Computed values

r²SCAN predicts that the recoil ejection of Hf from the surface of initially bare amorphous HfO2, then modified (O replaced by 2 Br: 0.8 per nm²) (kick along the outward normal to the Hf atom, which has 5 Hf-O and 1 Hf-Br bonds to the surface and lies 1.65 Å below the highest atom, 1.19 nm² cell at 0 K) (remark: a learned potential made the glass; on a coarse k-mesh that may miss the band edges) has a calculated initial band gap of the slab (before the kick) of 4.11 eV.

r²SCAN predicts that the recoil ejection of Cl from the surface of a-Al$_{2}$O$_{3}$ with OH (reconstructed) + 3.6 HCl nm⁻² (kick along the outward normal to the Cl atom, which has no covalent bonds to the surface and is outermost, 1.11 nm² cell at 0 K) (remark: a learned potential made the glass; on a coarse k-mesh that may miss the band edges) has a calculated initial band gap of the slab (before the kick) of 4.69 eV.